DFT results

With VASP (PBEsol, Makov-Payne), we obtain for threefold oxygen vacancy next to the dopant in Sc-doped HfO2 at Δμ(O) = −3 eV a trap depth Et for the first electron of 1.11 eV, a relaxation energy (1st e⁻) of 1.04 eV, a U_eff of 0.554 eV and a binding energy of 0.920 eV.